compound  case  functional  quadrupole coupling eQVzz/h of ⁷³Ge [MHz]  net spin on the atom (in its Voronoi cell) [electrons]
tetragonal germanium oxide  V_Ge–Si_Ge complex, charge -3, spin 1/2, about C1 symmetry, nucleus: Ge with 6 O at 1.86 to 1.91 Å, 4.37 Å from the atom with the most spin  r²SCAN on HSE06 geometries  16.0  0.000